Simulation summary

Compound & Case & Theory & Remark & Electron barrier (interface that the polarization points away from) [eV] & Electron barrier (interface that the polarization points toward) [eV] & Hole barrier (interface that the polarization points away from) [eV] & Hole barrier (interface that the polarization points toward) [eV] \\
\hline
wurtzite-phase Zn0.67Mg0.33O (0001) layer between two grounded C-terminated TaC (111) contacts & monodomain ordered-alloy ferroelectric (zigzag minority-cation chains) 8 cation layers thick, B1 TaC constrained to its in-plane lattice, abrupt interfaces & PBEsol with a finer k-mesh on r²SCAN+rVV10 geometries & the same calculation in HSE06 missed its lab check; a band edge is near the Fermi level in r2SCAN+rVV10, so carriers may spill into the film & -0.89 & 0.71 & 2.48 & 0.88 \\